First-principles data

Q: What does WC give for Y2O3 in R-3c (-2.4% biaxial strain in the (11-20) plane)?
A: The energy relative to the unstrained cell is 11.86 meV/atom and the mean in-plane stress, positive in tension is -5.614 GPa.

Task: estimate the GGA-PBEsol result for a free-standing 2D crystal of SnO (tin monoxide) (biaxially strained in plane by +4%).
Answer: energy relative to the unstrained cell 23.62 meV/atom and mean in-plane stress, positive in tension 2.539 N/m

Task: estimate the MACE-MPA-0 (machine-learned potential) result for HfZrO<sub>4</sub> (HZO) in Pc, no. 7 (ε<sub>biax</sub> = +2% in the (100) plane).
Answer: energy relative to the unstrained cell 10.46 meV/atom and mean in-plane stress, positive in tension 6.637 GPa

Q: What does LDA give for BaSrHf2O6 in #38 (+2% biaxial strain in the (001) plane, other dimensions held)?
A: The energy relative to the unstrained cell is 13.81 meV/atom and the mean in-plane stress, positive in tension is 8.060 GPa.

Task: estimate the GFN1-xTB (tight binding) result for ZrTi<sub>3</sub>O<sub>8</sub> in C222, no. 21 (uniaxial strain ∥ [001]: +3%, transverse dimensions constant).
Answer: energy relative to the unstrained cell 6.978 meV/atom and uniaxial stress, positive in tension 6.624 GPa

Task: estimate the SevenNet-0 (machine-learned potential) result for K<sub>6</sub>TaNbSe<sub>16</sub> in C2, no. 5 (ε<sub>biax</sub> = -1% in the (001) plane).
Answer: energy relative to the unstrained cell 0.174 meV/atom and mean in-plane stress, positive in tension -0.087 GPa

Q: What does rigid-ion Morse (force field) give for SnSi<sub>3</sub>O<sub>8</sub> in Pmmm, no. 47 (ε<sub>biax</sub> = -1% in the (001) plane)?
A: The energy relative to the unstrained cell is 4.068 meV/atom and the mean in-plane stress, positive in tension is -7.210 GPa.

Task: estimate the r2SCAN+rVV10 result for cubic perovskite cesium calcium chloride in Pm-3m, no. 221 (ε<sub>biax</sub> = -3% in the (110) plane).
Answer: energy relative to the unstrained cell 10.53 meV/atom and mean in-plane stress, positive in tension -1.914 GPa